Computed values

We ran PBE on Pd2PtNi5 (P4/mmm, no. 123) and found that its net magnetic moment is 0.54 μB/atom.
When CeRhIn5 (P4/mmm, no. 123) is calculated with PBEsol, the net magnetic moment is 0.11 μB/atom.
We ran PBEsol on ScMn2AlC (P4/mmm, no. 123) (spins alternating (100) planes) and found that its net magnetic moment is 0.00 μB/atom.
When RbKMnF4 (I4mm) is calculated with PBEsol+U, the net magnetic moment is 0.71 μB/atom.
We ran r2SCAN on W2MnB2 (P4/mbm, no. 127) and found that its net magnetic moment is 0.49 μB/atom.
We ran PBEsol on CdMnSe2 (C2/m) (+0.5% biaxial strain in the (010) plane) and found that its net magnetic moment is 0.00 μB/atom.
We ran PBEsol on Co3Ag (I4/mmm, no. 139) (spins ferromagnetic) and found that its net magnetic moment is 1.30 μB/atom.
When LiTi2MnF10 (Fdd2) is calculated with PBE+U, the net magnetic moment is 0.29 μB/atom.
When CoFe2O4 (Fd-3m, no. 227) (+1.5% biaxial strain in the (001) plane) is calculated with PBEsol, the net magnetic moment is 0.71 μB/atom. Measurements on unstrained CoFe2O4 (inverse spinel, Fd-3m) find a saturation moment per atom of 0.529 μB (extrapolated to 0 K).
When Na3FeO4 (Pmn21, no. 31) is calculated with HSE03, the net magnetic moment is 0.38 μB/atom.
We ran PBEsol on Mn2SSe (P3m1) (+1.6% biaxial strain in the (10-10) plane) (remark: not the ground state) and found that its net magnetic moment is 2.46 μB/atom.
When Fe2PtNi (Pmmm, no. 47) (-0.8% biaxial strain in the (010) plane) is calculated with LAK, the net magnetic moment is 1.75 μB/atom.
When Fe3In (Pm-3m) is calculated with PW91, the net magnetic moment is 1.77 μB/atom.
When Ni2BiAsO6 (Cmcm, no. 63) is calculated with PBE+U, the net magnetic moment is 0.00 μB/atom.
When monoclinic NiWO4 (+1.5% uniaxial strain along [001], other dimensions held) is calculated with PBEsol, the net magnetic moment is 0.33 μB/atom.
We ran LDA on MnTi2O4 (Imm2, no. 44) and found that its net magnetic moment is 0.09 μB/atom.
When WCrO3F2 (P21/m) is calculated with PBE+U, the net magnetic moment is 0.57 μB/atom.
We ran r2SCAN on Co3Cu3Cd2N2 (P-4m2, no. 115) and found that its net magnetic moment is 0.30 μB/atom.
When inverse Heusler Mn2CoAl (F-43m, no. 216) (on the lattice of Mn2CoSi) is calculated with PBE (remark: doubtful), the net magnetic moment is 0.50 μB/atom. As measured, unstrained Mn2CoAl (inverse Heusler, F-43m) has a saturation moment per atom of 0.5 μB.
We ran PBEsol on O3-LiNiO2 (+1.6% biaxial strain in the (0001) plane, other dimensions held) and found that its net magnetic moment is 0.25 μB/atom.
We ran PBE+U on Gd3Ni4Si2P2 (Immm, no. 71) and found that its net magnetic moment is 1.97 μB/atom.
When LaYCr2O6 (R3, no. 146) (at 7.5 GPa) is calculated with PBE, the net magnetic moment is 0.00 μB/atom.
We ran PBE on Co4NiAl5 (P4/m, no. 83) (-3.6% biaxial strain in the (001) plane, other dimensions held) and found that its net magnetic moment is 0.09 μB/atom.
We ran r2SCAN on LiAg3Rh2O6 (C2/m, no. 12) and found that its net magnetic moment is 0.17 μB/atom.